Compound; Symmetry; Case; Method; Remark; Result
monoclinic HfO2; P21/c; N on O's site next to interstitial H, charge -1, spin 1/2, on the O site with 3 Hf at a mean 2.08 Å, about C1 symmetry, nucleus: Hf with 7 O at 2.06 to 2.24 Å, 3.38 Å from the atom with the most spin; PBEsol on HSE06 geometries; "hardly checked against measurements for such a metal; this charge is never the stable one; the orbital term is left out, and may be large; the isotropic part lacks core polarization"; "isotropic component of the ¹⁷⁷Hf hyperfine tensor 16.9 MHz; ¹⁷⁷Hf dipolar HFC A_dip (A∥ = A_iso + 2A_dip) -1.09 MHz"
gas-phase dissociation SbMe2 → SbMe + CH3; -; -; B2GP-PLYP-D3(BJ)//ωB97X-D3(BJ); not checked against measurements; energy required to break the bond at T = 0 K 2.21 eV
first-formed intermediate in the aqueous reaction of H3PO4 with the SiO2 model cluster SiF3-OSi(OH)F2 that cleaves the silicon–oxygen bond; -; "3 further explicit waters, etchant at 1 mol/L, associative path; at this point: adduct"; ωB97M-V/SMD//B3LYP-D4; -; "Si(central)–O(leaving) Wiberg index 0.66; partial charge on the central Si from IAO population analysis 2.04 e; intrinsic atomic orbital (IAO) charge of the departing oxygen -1.02 e"
periodic bulk crystal of AlF3; R-3c; etch reaction AlF3(s) + 2 HBr(g) → AlFBr2(g) + 2 HF(g); rev-vdW-DF2//r²SCAN+rVV10; only r2SCAN+rVV10 has a lab check's verdict; overall energy of reaction per atom etched 3.32 eV
gas-phase negative ion formation via e⁻ + AlCl2(NH2) → AlCl(NH2)⁻ + Cl; -; -; PBE0-D3(BJ)//ωB97X-D3(BJ); not checked against measurements; thermochemical reaction threshold ΔE(0 K) 3.37 eV
ferroelectric LiTaO3; -; Cu_Li center; HSE06; this method missed its lab check; minimum stable charge state 0.00 e
fourth intermediate in the aqueous cleavage of the Si-O bond of SiF3-OB(OH)3⁻ (a cluster model of borosilicate glass) by H3PO4; -; "3 further explicit waters, etchant at 1 mol/L, associative path; at this point: adduct"; B3LYP-D4/C-PCM; -; d(Si–O) for the bond to the leaving group 1.930 Å
slab model of the monoclinic Hf0.5Zr0.5O2 (-111) surface (P21/c, free-standing, 5 cation layers); -; Hf/Zr/Hf/Zr plane sequence, 4 substitutional NH on O sites per side per 44 Å² cell; r²SCAN+rVV10; "the same calculation in HSE06 missed its lab check; sensitive to the arrangement of H; the k-mesh can miss a band edge"; "ionisation energy I from bulk E_v at the face with higher E_vac 5.41 eV; ionization energy from the bulk VBM at the surface with the lower vacuum level 4.98 eV"